Simulation summary

The (110) surface plane of Pb2SeS (P4/mmm) (6.1 Å film) was studied in PBE0@PBE, where its electron affinity (EA) equals 2.51 eV.
Within GGA-PBE, the (100) surface plane of LiCuBr2 (Pmn21) (6.0 Å film) is found to have an electron affinity (EA) of 2.85 eV.
Within vdW-DF-cx, an isolated sheet of ZrTiSeS5 (Pm) (1 layer) (remark: doubtful) is found to have an electron affinity (EA) of 5.26 eV.
The (11-20) surface plane of KYF4 (R-3m) (4.0 Å film) was studied in HSE06@PBE, where its electron affinity (EA) equals 1.01 eV.
Within PBE+D3(BJ), an isolated sheet of Bi2O2BrCl (Imma) (2 layers) is found to have an electron affinity (EA) of 4.80 eV.
Within GGA-PBE, a (11-20) film of GeTe (about 8 Å thick) is found to have an electron affinity (EA) of 4.07 eV.
An isolated sheet of Sb4Se3Te3 (Pm) (2 layers) was studied in PBE+D3(BJ) (remark: doubtful), where its electron affinity (EA) equals 4.38 eV.
Within GGA-PBE, the (010) surface plane of InGa5As6 (Cm) (6.2 Å film) is found to have an electron affinity (EA) of 4.68 eV.
Within PBE+D3(BJ), the (100) surface plane of InGa2N3 (Cmc21) (9.9 Å film) is found to have an electron affinity (EA) of 4.78 eV.
Within DFT-LDA, the (11-20) surface plane of GaAlNP (P3m1) (3.5 Å film) is found to have an electron affinity (EA) of 3.37 eV.
Within RPBE, the (0001) surface of CaMg2Sb2 (P-3m1) (7.6 Å film) is found to have an electron affinity (EA) of 2.48 eV.
Within GGA-PBE, an isolated sheet of Cd4IBr5Cl2 (remark: doubtful) is found to have an electron affinity (EA) of 4.03 eV.